[HSE06 ΔSCF on r²SCAN geometries] amorphous In-Ga-Zn oxide (In:Ga:Zn = 1:3:2), Ga atom (with a share of the trapped electrons; neighbours O at 1.83, 1.86 and 1.94 Å; nearest metal Ga at 2.39 Å; 1.69 Å from the defect) at an O vacancy (charge 0; the missing O was bonded to 2 Ga and 1 Zn; nearest metals Ga at 1.7 Å, Ga at 1.7 Å, Zn at 2.8 Å, Ga at 3.2 Å and Ga at 3.3 Å) (remark: not checked against measurements; a learned potential made the glass): Ga 2p chemical shift in binding energy, referenced to the average of all Ga sites in the defect-free film = -0.33 eV
[LAK ΔSCF on r²SCAN geometries] a-Ga-Zn-O (cation ratio Ga:Zn = 2:1), Ga atom (with a share of the trapped electrons; neighbours O at 1.88, 1.92 and 2.06 Å; nearest metal Zn at 2.41 Å; 2.23 Å from the defect) at an O vacancy (charge 0; the missing O was bonded to 2 Ga and 2 Zn; nearest metals Zn at 2.1 Å, Ga at 2.2 Å, Ga at 2.2 Å, Zn at 2.3 Å and Ga at 3.5 Å) (remark: not checked against measurements; a learned potential made the glass): Ga 2p chemical shift in binding energy, referenced to the average of all Ga sites in the defect-free film = -0.81 eV
[HSE06 ΔSCF on r²SCAN geometries] a-In-Ga-O (cation ratio In:Ga = 1:5), Ga atom (with a share of the trapped electrons; neighbours O at 1.87, 1.88 and 1.91 Å; nearest metal Ga at 2.38 Å; 4.16 Å from the defect) at interstitial H (charge -1; as a hydroxyl; nearest metals Ga at 2.6 Å, Ga at 2.6 Å, Ga at 2.8 Å, Ga at 2.8 Å and In at 3.0 Å) (remark: not checked against measurements; a learned potential made the glass; the structure isn't a minimum in HSE06; metals trap two of the electrons, and in HSE06 such forms are almost never as stable as charge +1; includes a lasting rearrangement of the glass; without the cell's charged background, about 0.2 eV higher per unit of positive charge): Ga 2p chemical shift in binding energy, referenced to the average of all Ga sites in the defect-free film = -0.49 eV
[r²SCAN ΔSCF] amorphous oxide with a metal composition of In:Ga:Zn = 1:3:6, Ga atom (with a share of the trapped electrons; neighbours O at 1.86, 1.87 and 1.88 Å; nearest metal Zn at 2.58 Å; 1.71 Å from the defect) at an O vacancy with one H 2.9 Å away (charge -1; as H on metal; the missing O was bonded to 1 Ga and 3 Zn; the metals nearest to the vacant site are Zn at 1.7 Å, Ga at 1.7 Å, Zn at 1.7 Å, Zn at 2.6 Å and Zn at 2.9 Å) (remark: not checked against measurements; a learned potential made the glass; metals trap two of the electrons, and in HSE06 such forms are almost never as stable as charge +1; without the cell's charged background, about 0.2 eV higher per unit of positive charge): Ga 2p chemical shift in binding energy, referenced to the average of all Ga sites in the defect-free film = -0.66 eV
[LAK ΔSCF on r²SCAN geometries] amorphous Ga-Zn oxide (Ga:Zn = 5:1), Ga atom (neighbours O at 1.84, 1.84 and 1.87 Å; H at 1.55 Å; nearest metal Ga at 2.78 Å; 1.55 Å from the defect) at an O vacancy holding two H (charge 0; as two H on metals; the missing O was bonded to 3 Ga; nearest metals Ga at 1.7 Å, Ga at 1.9 Å, Ga at 2.3 Å, Ga at 3.3 Å and Ga at 3.4 Å) (remark: not checked against measurements; a learned potential made the glass): Ga 2p chemical shift in binding energy, referenced to the average of all Ga sites in the defect-free film = -0.13 eV
[r²SCAN ΔSCF] amorphous In-Ga oxide (In:Ga = 1:1), Ga atom (neighbours O at 1.82, 1.89 and 1.93 Å; H at 1.56 Å; nearest metal Ga at 2.88 Å; 1.56 Å from the defect) at an O vacancy with one H 3.0 Å away (charge +1; as H on metal; the missing O was bonded to 2 In and 2 Ga; the metals nearest to the vacant site are In at 2.2 Å, Ga at 2.4 Å, Ga at 2.4 Å, In at 2.8 Å and Ga at 3.4 Å) (remark: not checked against measurements; a learned potential made the glass; without the cell's charged background, about 0.2 eV higher per unit of positive charge): Ga 2p chemical shift in binding energy, referenced to the average of all Ga sites in the defect-free film = -0.14 eV
[LAK ΔSCF on r²SCAN geometries] amorphous oxide with a metal composition of In:Ga:Zn = 1:4:1, Ga atom (neighbours O at 1.82, 1.87 and 1.94 Å; H at 1.57 Å; nearest metal Ga at 3.14 Å; 1.57 Å from the defect) at an O vacancy holding two H (charge +2; as one H on metal and a hydroxyl; the missing O was bonded to 2 Ga and 1 Zn; nearest metals Ga at 1.9 Å, Ga at 2.2 Å, Zn at 2.6 Å, Ga at 3.0 Å and Ga at 3.6 Å) (remark: not checked against measurements; a learned potential made the glass; without the cell's charged background, about 0.2 eV higher per unit of positive charge): Ga 2p chemical shift in binding energy, referenced to the average of all Ga sites in the defect-free film = 0.45 eV
[LAK ΔSCF on r²SCAN geometries] a-In-Ga-O (cation ratio In:Ga = 3:1), Ga atom (neighbours O at 1.82, 1.85 and 1.86 Å; H at 1.56 Å; nearest metal Ga at 3.01 Å; 1.56 Å from the defect) at an O vacancy holding two H (charge +2; as one H on metal and a hydroxyl; the missing O was bonded to 2 In and 2 Ga; nearest metals Ga at 1.8 Å, In at 2.4 Å, Ga at 2.4 Å, In at 2.4 Å and Ga at 3.4 Å) (remark: not checked against measurements; a learned potential made the glass; without the cell's charged background, about 0.2 eV higher per unit of positive charge): Ga 2p chemical shift in binding energy, referenced to the average of all Ga sites in the defect-free film = -0.18 eV
[r²SCAN ΔSCF] Ga2O3 in the amorphous state, Ga atom (neighbours O at 1.84, 1.88 and 1.98 Å; H at 1.61 and 1.78 Å; nearest metal Ga at 3.06 Å; 1.58 Å from the defect) at an O vacancy holding two H (charge 0; as two H on metals; the missing O was bonded to 3 Ga; nearest metals Ga at 1.6 Å, Ga at 2.0 Å, Ga at 2.1 Å, Ga at 3.0 Å and Ga at 3.6 Å) (remark: not checked against measurements; a learned potential made the glass): Ga 2p chemical shift in binding energy, referenced to the average of all Ga sites in the defect-free film = -0.14 eV
[r²SCAN ΔSCF] amorphous oxide with a metal composition of In:Ga:Zn = 1:1:4, Ga atom (neighbours O at 1.84, 1.85 and 1.87 Å; H at 1.64 Å; nearest metal Zn at 2.98 Å; 1.64 Å from the defect) at an O vacancy holding one H (charge +1; as H on metal; the missing O was bonded to 1 In, 1 Ga and 2 Zn; nearest metals Ga at 1.8 Å, Zn at 2.0 Å, In at 2.5 Å, Zn at 2.6 Å and Ga at 3.2 Å) (remark: not checked against measurements; a learned potential made the glass; without the cell's charged background, about 0.2 eV higher per unit of positive charge): Ga 2p chemical shift in binding energy, referenced to the average of all Ga sites in the defect-free film = 0.38 eV
[PBEsol ΔSCF on HSE06 geometries] pseudomorphic Al0.25Ga0.75N on GaN(0001), Ga atom (bonded to 4 N at 1.95 to 1.96 Å; 3.4 Å from the defect's centre; 4.2 Å into the Al0.25Ga0.75N from the interface at the Ga face (0001) of GaN) (the lower in binding energy of 2 such) at interstitial H (charge +1; 5.3 Å into the Al0.25Ga0.75N from the interface at the Ga face (0001) of GaN) in a stack (remark: atoms' shifts narrowly missed their lab check; one small model of the interface; the alloy is an ordered stand-in; includes this model's interface dipole): Ga 2p core-level shift relative to the mean binding energy inside defect-free GaN = 0.40 eV, gallium 2p chemical shift excluding final-state screening, referred to the average photoemission line inside the GaN without the defect = 0.35 eV, Ga 2p core-level shift due to final-state screening, measured from the interior average of the GaN with the defect absent = 0.05 eV
[r²SCAN ΔSCF] a-In-Ga-O (cation ratio In:Ga = 2:1), Ga atom (neighbours O at 1.80, 1.84, 1.85 and 1.97 Å; nearest metal In at 3.10 Å), quenched structure 5, no defects (remark: not checked against measurements; a learned potential made the glass): Ga 2p chemical shift in binding energy, referenced to the average of all Ga sites in the defect-free film = 0.04 eV